the dissociation of adsorbed (CH3)2NNH2 to adsorbed N(CH3)2 and NH2 on the Ru(0001) surface with CH2CHCH2 preadsorbed at a coverage of 2.9 nm⁻² (in-plane cell area 1.02 nm²) was studied in harmonic transition-state theory on r²SCAN+rVV10//rev-vdW-DF2 (remark: the same calculation in rev-vdW-DF2 missed its lab check on clean surfaces' barriers; any barrier to entering the layer is left out; may be too fast, as any rise to the separated fragments isn't counted), where its log10 of the probability of reaction per impinging gas molecule at 300 °C, provided the layer does not block it equals 0.0. Within HSE06 on r²SCAN geometries, an O atom (bonded to 4 In; 3.67 Å from the defect) at interstitial H (charge +1; as a hydroxyl; nearest metals Ga at 2.3 Å, Zn at 2.5 Å, Ga at 2.7 Å, In at 2.7 Å and Ga at 3.0 Å) in amorphous InGaZnO_x (In/Ga/Zn molar ratio 3/2/1) (remark: such values missed their lab check; a learned potential made the glass) is found to have a ¹⁷O QCC (C_Q) of 4.29 MHz.